## alpha-GeTe (space group R3m), Sn on Te's site
r2SCAN+rVV10 with HSE06 band edges results
remark: this method missed its lab check
highest stable charge: 0.00 e
lowest stable charge: -2 e

## Gd,Ti-codoped polar orthorhombic (Pca2_1) HfO2 with Gd on 6.25% and Ti on 3.12% of the cation sites and compensating vacancies on 1.56% of the O sites, stress-free, one quasi-random Hf29Gd2TiO63 cell, single domain, axis 1 the long one and 3 along the polarization as counted from fluorite
DFT-LDA results
remark: not checked against measurements
elastic constant C44: 85 GPa
elastic constant C55: 85 GPa
elastic constant C66: 124 GPa

## CdI2-type HfS2, O_i
HSE results
remark: a lower state may be missing; this method missed its lab check
transition level above valence band (0/-2): 1.40 eV
transition level below conduction band (0/-2): 0.43 eV

## gas-phase ion-pair formation e⁻ + WF6(NMe3) → WF6⁻ + NMe3⁺ + e⁻
ωB97M-V//ωB97X-D3(BJ) results
remark: not checked against measurements
thermochemical threshold energy at 0 K: 5.02 eV